Calculated properties

When the (11$\bar{2}$0) surface plane of hexagonal Pt$_2$SrGe in P6$_3$/mmc (10.8 Å thick film) is calculated with r2SCAN, the E$_{vac}$ − E$_F$ is 3.8 eV.
When a slab model of the (001) surface of InPdMg$_3$ (with a thickness of about 9 Å, orientation given in the ordered crystal's own axes) is calculated with HSE06 (remark: doubtful), the E$_{vac}$ − E$_F$ is 4.0 eV.
We ran HSE06 on the (11$\bar{2}$0) surface plane of hexagonal ZnAuHf$_4$N$_2$ in P$\bar{6}$m2 (4.8 Å thick film) and found that its E$_{vac}$ − E$_F$ is 3.6 eV.
We ran HSE06 on a neutral scandium monovacancy (next to 2 I and 4 S) in a sheet of Sc$_2$S$_2$BrI (36 atoms per supercell) (remark: doubtful) and found that its E$_{vac}$ − E$_F$ is 6.8 eV.